DFT results

With rVV10, we obtain for H2SO4 (C2/c) (at 3 GPa) (remark: without LO-TO splitting) a highest phonon wavenumber at q = 0 (without LO–TO splitting) of 2980 cm-1.
Calculations on PdBaO3 (P6_3/mmc, #194) with DFT-r2SCAN yield a ΔHf of -1.69 eV/atom.
With rVV10, we obtain for GeSn2S5Se (P3m1, #156) (remark: without LO-TO splitting) a highest phonon wavenumber at q = 0 (without LO–TO splitting) of 337 cm-1.
Calculations on Bi3Al2Ga (Imm2, #44) (lattice fixed to that of GaAl2Sb3) with evGW@r²SCAN yield a theoretical minimum vertical band gap of 0.458 eV.